First-principles data

Cu3Au-type Pt3Sn; r²SCAN; density of electronic states g(E) within roughly 0.2 eV on either side of the Fermi level 0.275 states/eV per atom; mean Fermi speed 3.127 10⁵ m/s
In2Te3, sheet; PBE+D2; density of electronic states g(E) within roughly 0.2 eV on either side of the Fermi level 0.387 states/eV per atom
ZrReS4 [P-6m2], at 2 GPa; LDA; density of electronic states g(E) within roughly 0.2 eV on either side of the Fermi level 0.599 states/eV per atom
corundum-type Ti2O3 [R-3c], +1.5% uniaxial strain along [0001]; r²SCAN (remark: doubtful); density of electronic states g(E) within roughly 0.2 eV on either side of the Fermi level 0.400 states/eV per atom
monoclinic NbWAs2P2 [Cm]; PBEsol; density of electronic states g(E) within roughly 0.2 eV on either side of the Fermi level 0.444 states/eV per atom
AgCuAl2 [Pmm2], +1.5% uniaxial strain along [001]; PBE+D4; density of electronic states g(E) within roughly 0.2 eV on either side of the Fermi level 0.246 states/eV per atom; mean Fermi speed 8.323 10⁵ m/s; energy relative to the unstrained structure 0.821 meV/atom; tension-positive uniaxial stress 1.286 GPa
CoNiAl2 [P4/mmm], -3.6% biaxial strain in the (110) plane, other dimensions held; LAK; density of electronic states g(E) within roughly 0.2 eV on either side of the Fermi level 0.253 states/eV per atom; mean Fermi speed 7.382 10⁵ m/s; electron spin polarization in an energy window around EF 23.93 %; largest local magnetic moment (spin contribution) 1.048 μB
Zr4CN3 [Cmmm], +1.5% biaxial strain in the (001) plane, other dimensions held; PBEsol; density of electronic states g(E) within roughly 0.2 eV on either side of the Fermi level 0.294 states/eV per atom
ZrTi3Si2Ge2 [Pm], at 16 GPa; PBE; density of electronic states g(E) within roughly 0.2 eV on either side of the Fermi level 0.355 states/eV per atom
NiAs-type PtSn; LDA; density of electronic states g(E) within roughly 0.2 eV on either side of the Fermi level 0.371 states/eV per atom; mean Fermi speed 9.557 10⁵ m/s
cubic Laves phase CaPt2, at p = 1.5 GPa; AM05; density of electronic states g(E) within roughly 0.2 eV on either side of the Fermi level 0.683 states/eV per atom
TiMoCo6 [P4/mmm]; PBEsol; density of electronic states g(E) within roughly 0.2 eV on either side of the Fermi level 0.931 states/eV per atom